Computed values

1. Ru(CH2CHCHCH2)(PhEt)/purge/O2/purge/H2/purge sequence for thermal ALD of Ru on Ru(10-15), doses: 10 Pa for 2 s then 100 Pa for 10 s then 100 Pa for 10 s, with 5 s purges, PhEt: ethylbenzene: a mean-field microkinetic model on rev-vdW-DF2 (worse than guessing on published processes) (remark: this model missed its lab check; every site acts as a step edge in the model; the precursor already loosens a ligand as it lands; the model has no sink for the precursor's carbon, so any that stays limits growth; no growth of Ru; that may be false, as this functional puts deposition too far uphill; not yet steady; a gap in growth may be false, as a full layer can jam in the model) net number of Ru atoms deposited per unit area per cycle at 100 °C 0.090 atoms/nm²